Formula	Symmetry	System	Theory	Density of states N(E) averaged over approximately E_F ± 0.2 eV [states/eV per atom]
(0 0 1) cubic tellurium surface	Pm3̄m, No. 221	9.5 Å thick layer	MVS	0.500